LDA + Landauer transport predicts that Mn substituting for Al at the Σ5 (210)[001] symmetric tilt grain boundary in CsCl-type NiAl (5.45 solute atoms per nm²) (remark: the same calculation in r2SCAN missed its lab check on pure metals' clean boundaries; what a magnetic solute adds depends strongly on the functional; may not be converged) has a spin-up resistance-area product of 2.01 fΩ m² and a specific resistance of the spin-down channel of 2.10 fΩ m².
PBEsol + Landauer transport predicts that Co in fcc Cu (at the Σ5 (001) twist GB) (taking the place of copper atoms, 1.56 solute atoms per square nanometre) (remark: the same calculation in r2SCAN missed its lab check on pure metals' clean boundaries; the functionals differ widely on the added resistance; what a magnetic solute adds depends strongly on the functional; may not be converged) has a spin-up resistance-area product of 0.324 fΩ m² and a specific resistance of the spin-down channel of 0.748 fΩ m².
r2SCAN + Landauer transport gives Co substitutionals on Si sites at the (101) TB in C54 TiSi$_{2}$ (2.49 solute atoms per nm², axes named a < b < c) (remark: this method missed its lab check on pure metals' clean boundaries; the functionals differ widely on the added resistance; what a magnetic solute adds depends strongly on the functional; the functionals differ on the solute's moment; may not be converged) a spin-up resistance-area product of 2.35 fΩ m² and a specific resistance of the spin-down channel of 2.88 fΩ m².